DFT results

crystal & space group & system & theory & remark & ²⁷Al isotropic hyperfine coupling constant [MHz] & axial part b of the aluminum-27 hyperfine interaction (A∥ = A_iso + 2b) [MHz] \\
\hline
corundum (Al₂O₃) & - & Pt on the Al site, charge -1, spin 1, about C3 symmetry, nucleus: Al with 6 O at 1.84 to 2.01 Å, 2.81 Å from the atom with the most spin, mean of 3 alike & PBEsol on HSE06 geometries & the isotropic part lacks core polarization & -3.12 & 0.62 \\
2H-AlN & - & Hf–B defect pair (Hf_Al–B_Al), charge 0, spin 1/2, about C1 symmetry, nucleus: Al with 4 N at 1.87 to 1.89 Å, 3.06 Å from the atom with the most spin & r²SCAN on HSE06 geometries & the isotropic part lacks core polarization & 36.7 & -0.38 \\
C-type O₃Y₂ & - & Al–Al defect pair (Al_Y–Al_Y), charge -1, spin 1/2, on the Y site with 6 O at a mean 2.28 Å and the Y site with 6 O at a mean 2.28 Å, about C1 symmetry, nucleus: Al with 4 O at 1.82 to 1.86 Å, part of the defect, 3.26 Å from the atom with the most spin & DFT-HSE06 & the isotropic part lacks core polarization & 28.7 & 0.64 \\
HfSiO4 & I41/amd & Al on Si's site next to interstitial H, charge +1, spin 1/2, about C1 symmetry, nucleus: Al with 4 O at 1.68 to 1.81 Å, part of the defect, 1.81 Å from the atom with the most spin & r²SCAN on HSE06 geometries & the isotropic part lacks core polarization & -20.2 & 1.15 \\